DFT results

GGA-PBEsol run on AsFe3W2 (P6_3/mmc), parallel spins finished: electronic DOS in a window of about ±0.4 eV centered on the Fermi energy = 1.182 states/eV per atom, spin polarization around the Fermi energy = -35.14 %, maximum site-projected spin moment = 1.114 μB